Simulation summary

Within WC, an ultrathin sheet of ordered In0.5Ga0.5S0.5Se0.5 (under an in-plane biaxial strain of +1.5%) is found to have a directionally averaged hole effective mass (harmonic mean) of 0.587 m0.
Cu4Mg2SiGeS8 in Amm2 was studied in DFT (r2SCAN), where its directionally averaged hole effective mass (harmonic mean) equals 0.646 m0.
Within HSE03, C10H7F2N3O in P-1 (at 2 GPa) (remark: doubtful) is found to have a directionally averaged hole effective mass (harmonic mean) of 1.907 m0.
cubic lead zirconate in #221 was studied in r2SCAN+rVV10 (remark: doubtful), where its directionally averaged hole effective mass (harmonic mean) equals 1.571 m0.
trigonal ScGe2SbTe5 in #156 (pressurized to 1 GPa) was studied in DFT-LDA, where its directionally averaged hole effective mass (harmonic mean) equals 0.144 m0.
Within vdW-DF-cx, monoclinic ZnSnGeO5 in #15 (remark: doubtful) is found to have a directionally averaged hole effective mass (harmonic mean) of 2.277 m0.
Within rVV10, triclinic C7H5Br2NO2 in #2 ([001] axis strained uniaxially by -3%) is found to have a directionally averaged hole effective mass (harmonic mean) of 3.026 m0, an elastic strain energy of 0.167 meV per atom and an applied uniaxial stress (σ > 0 for tension) of -0.156 GPa.
Within DFT (PBEsol), triclinic LuSeO3F in #2 is found to have a directionally averaged hole effective mass (harmonic mean) of 1.978 m0.
orthorhombic BaAu2GeS2Se2 in #18 (lattice parameters set to SrAu2GeS2Se2 values) was studied in DFT (PBEsol), where its directionally averaged hole effective mass (harmonic mean) equals 0.444 m0.
trigonal NaCuCdS2 in #156 (pressurized to 4.5 GPa) was studied in DFT (r2SCAN) (remark: doubtful), where its directionally averaged hole effective mass (harmonic mean) equals 0.378 m0.
wurtzite ZnO in P63mc (+0.75% shear strain between [11-20] and [1-100]) was studied in DFT-LDA, where its directionally averaged hole effective mass (harmonic mean) equals 0.449 m0, its elastic strain energy equals 0.084 meV per atom and its shear stress equals 0.312 GPa. In experiments on unstrained ZnO (wurtzite, P63mc), the hole mass is 0.59 m_e (single value).
orthorhombic CsCN (cesium cyanide) in #59 was studied in DFT (PBEsol) (remark: doubtful), where its directionally averaged hole effective mass (harmonic mean) equals 1.984 m0.
Within PBEsol+D3, urea phase IV (CH4N2O) is found to have a directionally averaged hole effective mass (harmonic mean) of 2.843 m0.
Within r2SCAN+D3(BJ)-ATM, hexagonal ordered CuIn0.5Ga0.5O2 in #187 (remark: doubtful) is found to have a directionally averaged hole effective mass (harmonic mean) of 3.188 m0.
tetragonal ordered Ba0.5Sr0.5Cl2 in #123 (+2.4% biaxial (110) strain at constant perpendicular cell length) was studied in DFT (PBEsol), where its directionally averaged hole effective mass (harmonic mean) equals 1.097 m0, its elastic strain energy equals 8.400 meV per atom and its average in-plane normal stress (+ tensile, − compressive) equals 1.845 GPa.
Within SG4, trigonal Cs2CeBr6 in #164 (remark: doubtful) is found to have a directionally averaged hole effective mass (harmonic mean) of 1.526 m0.